Computed values

r²SCAN gives Nb3Mo3CoAl [R3, No. 146] a density of states within about 0.4 eV of the Fermi level of 0.820 states/eV per atom, a spin polarisation near the Fermi level of 9.91 % and a largest spin moment on one atom of 1.694 μB. HSE gives Ga_In in AuInSn [F-43m, No. 216] (site fraction 1/8) (remark: doubtful) a density of states within about 0.4 eV of the Fermi level of 0.263 states/eV per atom. r²SCAN gives a neutral O interstitial in Rh3Zn [I4/mmm] (32-atom cell) a density of states within about 0.4 eV of the Fermi level of 0.834 states/eV per atom. revTPSS gives Ta2NbRu3 [P4/mmm, No. 123] a density of states within about 0.4 eV of the Fermi level of 0.797 states/eV per atom.